Simulation summary

Calculations on Au substituting for Ag in Ni4AgIn [F-43m] (1 in 4) with PBEsol+DMFT (remark: not the ground state) yield a largest screened d-shell local moment in the paramagnetic phase of 0.186 μB and a maximum short-time (τ = 0) d-shell moment of 1.004 μB.
With PBEsol+DMFT, we obtain for monoclinic Ni$_{3}$Pt$_{4}$CoSi$_{8}$ [Pm, No. 6] a largest screened d-shell local moment in the paramagnetic phase of 0.062 μB and a maximum short-time (τ = 0) d-shell moment of 1.318 μB.
With PBEsol+DMFT, we obtain for tetragonal FeRu$_{4}$Hf$_{3}$ [P4/mmm, No. 123] a largest screened d-shell local moment in the paramagnetic phase of 2.930 μB and a maximum short-time (τ = 0) d-shell moment of 3.090 μB.
Calculations on Pt on the Fe site in L12 GaFe$_{3}$ [Pm$\bar{3}$m, No. 221] (Pt doping level: 8.33%) with PBEsol+DMFT yield a largest screened d-shell local moment in the paramagnetic phase of 1.931 μB and a maximum short-time (τ = 0) d-shell moment of 2.402 μB.
Calculations on rhombohedral MnIn$_{2}$ZnO$_{6}$ [R3, No. 146] with PBEsol+DMFT yield a largest screened d-shell local moment in the paramagnetic phase of 2.993 μB and a maximum short-time (τ = 0) d-shell moment of 3.189 μB.
Calculations on TiCr3C2N2 [C2/m] with PBEsol+DMFT yield a largest screened d-shell local moment in the paramagnetic phase of 0.314 μB, a maximum short-time (τ = 0) d-shell moment of 1.920 μB and a QP mass enhancement of 1.397.
With PBEsol+DMFT, we obtain for the (11$\bar{2}$0) face of trigonal SnCuPdCo [P3m1, No. 156] (5.8-Å-thick slab) a largest screened d-shell local moment in the paramagnetic phase of 1.525 μB, a maximum short-time (τ = 0) d-shell moment of 1.809 μB and a QP mass enhancement of 4.616.
Calculations on orthorhombic Al$_{5}$PtMoNb [Pmm2, No. 25] with PBEsol+DMFT yield a largest screened d-shell local moment in the paramagnetic phase of 0.122 μB, a maximum short-time (τ = 0) d-shell moment of 1.735 μB and a QP mass enhancement of 1.083.
With PBEsol+DMFT, we obtain for tetragonal Cu$_{3}$SrO$_{4}$ [P4/mmm, No. 123] a largest screened d-shell local moment in the paramagnetic phase of 0.812 μB and a maximum short-time (τ = 0) d-shell moment of 0.929 μB.
Calculations on orthorhombic AlMn$_{4}$Ge [Pmc2$_{1}$, No. 26] with PBEsol+DMFT yield a largest screened d-shell local moment in the paramagnetic phase of 2.954 μB and a maximum short-time (τ = 0) d-shell moment of 3.265 μB.
Calculations on cotunnite-type MnF2 [Pnma] with PBEsol+DMFT (remark: not the ground state) yield a largest screened d-shell local moment in the paramagnetic phase of 4.928 μB and a maximum short-time (τ = 0) d-shell moment of 4.935 μB.
Calculations on a neutral Pt monovacancy (site 3 of 4) in tetragonal Cu$_{2}$Pt$_{9}$Co [P4/mmm, No. 123] (48-site supercell) with PBEsol+DMFT yield a largest screened d-shell local moment in the paramagnetic phase of 1.742 μB and a maximum short-time (τ = 0) d-shell moment of 1.947 μB.
Calculations on orthorhombic CoAg$_{2}$ScF$_{7}$ [Imma, No. 74] with PBEsol+DMFT (remark: not the ground state) yield a largest screened d-shell local moment in the paramagnetic phase of 2.919 μB and a maximum short-time (τ = 0) d-shell moment of 2.933 μB.
Calculations on Bi substituting for As in Cu3As2O8 [P-1] (1 in 4) with PBEsol+DMFT (remark: not the ground state) yield a largest screened d-shell local moment in the paramagnetic phase of 0.897 μB and a maximum short-time (τ = 0) d-shell moment of 0.964 μB.
Calculations on Ca on the La site in rhombohedral FeLaO$_{3}$ (Ca doping level: 25%) with PBEsol+DMFT yield a largest screened d-shell local moment in the paramagnetic phase of 4.400 μB and a maximum short-time (τ = 0) d-shell moment of 4.468 μB.
With PBEsol+DMFT, we obtain for the (001) face of tetragonal W$_{2}$V [I4/mmm, No. 139] (9.2-Å-thick slab) a largest screened d-shell local moment in the paramagnetic phase of 0.147 μB, a maximum short-time (τ = 0) d-shell moment of 1.745 μB and a QP mass enhancement of 1.040.
Calculations on As on the Zn site (6-fold site) in ordered inverse spinel TiZn$_{2}$O$_{4}$ (1 of 8 replaced) with PBEsol+DMFT yield a largest screened d-shell local moment in the paramagnetic phase of 0.865 μB and a maximum short-time (τ = 0) d-shell moment of 1.380 μB.
Calculations on the (100) face of tetragonal MnBaP [P4/nmm, No. 129] (3.8-Å-thick slab) with PBEsol+DMFT yield a largest screened d-shell local moment in the paramagnetic phase of 2.734 μB and a maximum short-time (τ = 0) d-shell moment of 3.063 μB.
With PBEsol+DMFT, we obtain for tetragonal AlCuFe [P4/nmm, No. 129] a largest screened d-shell local moment in the paramagnetic phase of 1.318 μB, a maximum short-time (τ = 0) d-shell moment of 2.103 μB and a QP mass enhancement of 3.090.
Calculations on rhombohedral CrY$_{3}$Mg$_{2}$S$_{8}$ [R$\bar{3}$m, No. 166] with PBEsol+DMFT yield a largest screened d-shell local moment in the paramagnetic phase of 3.211 μB and a maximum short-time (τ = 0) d-shell moment of 3.400 μB.
With PBEsol+DMFT, we obtain for tetragonal MnIrO$_{4}$ [I4$_{1}$md, No. 109] a largest screened d-shell local moment in the paramagnetic phase of 2.933 μB and a maximum short-time (τ = 0) d-shell moment of 3.136 μB.
With PBEsol+DMFT, we obtain for neutral Cu in an interstitial position in monoclinic V$_{2}$AgNaO$_{4}$F$_{4}$ [P2/c, No. 13] (48-site supercell) a largest screened d-shell local moment in the paramagnetic phase of 0.688 μB and a maximum short-time (τ = 0) d-shell moment of 1.550 μB.
With PBEsol+DMFT, we obtain for a neutral Ca monovacancy in a sheet of CaMnCl6 (32 atoms per supercell) a largest screened d-shell local moment in the paramagnetic phase of 3.198 μB and a maximum short-time (τ = 0) d-shell moment of 3.413 μB.
Calculations on Ni on the Ir site (next to 2 In and 10 Ir) in tetragonal InIr$_{8}$ [I4/mmm, No. 139] (1 of 24 replaced) with PBEsol+DMFT yield a largest screened d-shell local moment in the paramagnetic phase of 0.148 μB and a maximum short-time (τ = 0) d-shell moment of 1.043 μB.